First-principles data

When NiAl2 (I4/mmm) is calculated with DFT-LDA, the density of states N(E) averaged over approximately EF ± 0.2 eV is 0.252 states/eV per atom and the mean Fermi velocity ⟨vF⟩ is 8.126 10⁵ m/s.
We ran GGA-PBE on AuSn4 (Ccce) (on the lattice of PdSn4) and found that its density of states N(E) averaged over approximately EF ± 0.2 eV is 0.419 states/eV per atom.